Ag5Bi2MgSe8 (P-42m), middle pair by DFT-r2SCAN -> D(E) averaged from about 0.4 eV below to about 0.4 eV above EF 0.521 states/eV per atom, pair interaction energy E_int (negative values indicate attraction) -0.002 eV
GaRu4Zr3 (R-3m) by rev-vdW-DF2 -> D(E) averaged from about 0.4 eV below to about 0.4 eV above EF 0.401 states/eV per atom
Sn7Si5 (Cm) by DFT-PBEsol -> cell volume per atom 30.5 Å3/atom
Br3Cd2ClO4Pb4 (P1) by DFT-HSE06 (remark: doubtful: it includes the strain energy of another functional's geometry) -> mixing energy relative to Pb2CdO2Cl2 and Pb2CdO2Br2 in the C2/m structure 0.837 meV atom⁻¹
tetragonal scheelite BVO, niobium dopant on a bismuth site (Nb_Bi), 1 out of 4 by TASK -> total spin moment ms of the cell 2 Bohr magnetons, largest local magnetic moment (spin contribution) 0.992 Bohr magnetons
Al2O6SrTi (C2/c) by TM -> calculated minimum direct band gap 4.209 eV
CuF3 (copper(III) fluoride), ultrathin sheet by DFT-HSE06 -> conduction band minimum below the vacuum level 7.94 eV
GeS2SiY4 (I-4m2) by MACE-MPA-0 (machine-learned potential) -> lowest zone-center optical phonon frequency (negative if imaginary) 87.29 cm-1
AlBaGa (P4/nmm), (100) facet, d_slab = 8.9 Å by PBEsol+D3(BJ) -> calculated VBM–CBM gap 0.00 eV
PtTa8 (I4/mmm), neutral hydrogen interstitial (H_i), Ta-rich case, periodic cell with 27 atoms by DFT-HSE06 (remark: doubtful: it includes the strain energy of another functional's geometry) -> formation enthalpy -0.43 eV
AgAl2Cu4, slab cut parallel to the (100) plane, roughly 8 angstroms thick, using the ordered phase's crystallographic axes, outermost silver atoms replaced by rhodium by DFT-PBEsol -> mean nearest-neighbour distance 2.477 angstrom, out-of-plane distance between the outermost atoms 6.176 angstrom, nearest-neighbor distance between a substituted site and the rest of the film 2.558 angstrom
AlAs4BGa2 (R3m), (11-20) facet, d_slab = 5.8 Å by DFT-HSE06 -> conduction band minimum below the vacuum level 4.34 eV